Calculated properties

Q: What does DFT-HSE06 give for O on C's site next to a vacancy of Si in 3C-SiC (F-43m) (3C polytype, charge -1, spin 1/2, about Cs symmetry, nucleus: Si with 4 C at 1.83 to 1.91 Å, 1.83 Å from the atom with the most spin) (remark: the isotropic part lacks core polarization)?
A: The A_iso(²⁹Si) is 29.9 MHz and the anisotropic HF interaction constant b for ²⁹Si (defined by A∥ = a + 2b) is 0.61 MHz.